DFT results

MnFe2 [Cmmm, orthorhombic], +1.5% biaxial strain in the (001) plane by MS2 -> density of states N(E) averaged over approximately E_F ± 0.2 eV 0.707 states/eV per atom, degree of spin polarisation around E_F 26.39 %, maximum atom-resolved spin moment 2.475 μ_B
Pb3SiGe4 [P3m1, trigonal] by r2SCAN -> density of states N(E) averaged over approximately E_F ± 0.2 eV 0.103 states/eV per atom
Ba2SnPbO6 [P4/mmm, tetragonal] by PBE (remark: doubtful) -> density of states N(E) averaged over approximately E_F ± 0.2 eV 0.068 states/eV per atom
VPtNi [Pmmm], -1.5% biaxial strain in the (001) plane by PBEsol -> density of states N(E) averaged over approximately E_F ± 0.2 eV 0.763 states/eV per atom, E_strained − E_unstrained 8.781 meV per atom, direction-averaged in-plane stress σ_ip (positive for tension) -7.524 GPa
Ni6SbS2 [I4mm, tetragonal] by optB88-vdW -> density of states N(E) averaged over approximately E_F ± 0.2 eV 0.870 states/eV per atom
Ag4CuNiSb2 [Pmm2, orthorhombic] by r2SCAN -> density of states N(E) averaged over approximately E_F ± 0.2 eV 0.311 states/eV per atom
Nb2CO [P3m1, trigonal], on the lattice of Nb2CN by PBE -> density of states N(E) averaged over approximately E_F ± 0.2 eV 0.395 states/eV per atom, mean magnitude of the group velocity on the Fermi surface 2.546 10⁵ m/s, direction-averaged ω_p 2.421 eV, ω_p (basal plane) 2.519 eV, Drude plasma energy ħω_p along the c axis 2.213 eV, ρ_0λ averaged over transport directions 27.01 10⁻¹⁶ Ω m²
IrCu3 [C2/m, monoclinic] by PBE -> density of states N(E) averaged over approximately E_F ± 0.2 eV 0.678 states/eV per atom, mean magnitude of the group velocity on the Fermi surface 3.773 10⁵ m/s
MnAu [Pm-3m, cubic] by r2SCAN (remark: not the ground state) -> density of states N(E) averaged over approximately E_F ± 0.2 eV 0.421 states/eV per atom, mean magnitude of the group velocity on the Fermi surface 9.161 10⁵ m/s, degree of spin polarisation around E_F -34.76 %, maximum atom-resolved spin moment 4.157 μ_B [expt.: MnAu (CsCl type, tetragonally distorted at room temperature, P4/mmm): ordered moment 4.6 μB (for Mn, extrapolated to 0 K)]
BaNi2GeSn [I4mm, tetragonal], +2% uniaxial strain along [110] by PBE -> density of states N(E) averaged over approximately E_F ± 0.2 eV 0.667 states/eV per atom, E_strained − E_unstrained 0.718 meV per atom, uniaxial stress (+ tensile, − compressive) 0.571 GPa
NbMoPt6 [P-6m2], +2% uniaxial strain along [0001] by PBEsol -> density of states N(E) averaged over approximately E_F ± 0.2 eV 0.555 states/eV per atom, E_strained − E_unstrained 6.244 meV per atom, uniaxial stress (+ tensile, − compressive) 6.728 GPa
Hf2NbMoN4 [P-6m2, hexagonal], -0.5% biaxial strain in the (0001) plane by PBEsol -> density of states N(E) averaged over approximately E_F ± 0.2 eV 0.415 states/eV per atom, E_strained − E_unstrained 1.106 meV per atom, direction-averaged in-plane stress σ_ip (positive for tension) -3.210 GPa
Cu6AlGa [Pmm2], at 10 GPa by r2SCAN+D3(BJ) -> density of states N(E) averaged over approximately E_F ± 0.2 eV 0.281 states/eV per atom
TaMnNiAl [F-43m, cubic], on the lattice of TaMnIrAl by WC -> density of states N(E) averaged over approximately E_F ± 0.2 eV 0.797 states/eV per atom, mean magnitude of the group velocity on the Fermi surface 2.832 10⁵ m/s, maximum atom-resolved spin moment 0.000 μ_B
PdNi3Ge4 [Pm] by optB86b-vdW -> density of states N(E) averaged over approximately E_F ± 0.2 eV 0.287 states/eV per atom
TiMoAlC [P-3m1, trigonal], +3% biaxial strain in the (0001) plane by r2SCAN+rVV10 -> density of states N(E) averaged over approximately E_F ± 0.2 eV 0.289 states/eV per atom, E_strained − E_unstrained 23.92 meV per atom, direction-averaged in-plane stress σ_ip (positive for tension) 9.355 GPa
rutile niobium(IV) oxide by LDA -> density of states N(E) averaged over approximately E_F ± 0.2 eV 0.509 states/eV per atom
Ti2VMoN2 [Imm2, orthorhombic] by LDA -> density of states N(E) averaged over approximately E_F ± 0.2 eV 0.728 states/eV per atom
TaMoN2 [P-3m1], +1.6% biaxial strain in the (10-10) plane, other dimensions held by PBEsol -> density of states N(E) averaged over approximately E_F ± 0.2 eV 0.407 states/eV per atom, mean magnitude of the group velocity on the Fermi surface 5.980 10⁵ m/s, E_strained − E_unstrained 13.54 meV per atom, direction-averaged in-plane stress σ_ip (positive for tension) 13.58 GPa
Sn2HfTe4Se2, sheet by PBEsol -> density of states N(E) averaged over approximately E_F ± 0.2 eV 0.244 states/eV per atom
B2 RuTa by PBEsol+SOC -> density of states N(E) averaged over approximately E_F ± 0.2 eV 1.491 states/eV per atom, mean magnitude of the group velocity on the Fermi surface 3.369 10⁵ m/s
ordered InP0.5Sb0.5 [P3m1, trigonal], at 3 GPa by WC -> density of states N(E) averaged over approximately E_F ± 0.2 eV 0.045 states/eV per atom
TiNbRu4Al2 [Pmm2] by LDA -> density of states N(E) averaged over approximately E_F ± 0.2 eV 0.711 states/eV per atom
L12 Pt3Fe by LDA (remark: not the ground state) -> density of states N(E) averaged over approximately E_F ± 0.2 eV 1.245 states/eV per atom, degree of spin polarisation around E_F -37.65 %, maximum atom-resolved spin moment 3.002 μ_B [expt.: ordered moment 3.3 μB (Cu3Au type, for Fe, atomically ordered, neutron diffraction)]